Simulation summary

ZrSi2 (space group #63) | PBEsol on rescaled r²SCAN geometries | bulk density of states at the Fermi level 0.217 states/(eV atom)
Al2Sc (space group #227) | PBEsol on rescaled r²SCAN geometries | bulk density of states at the Fermi level 0.627 states/(eV atom)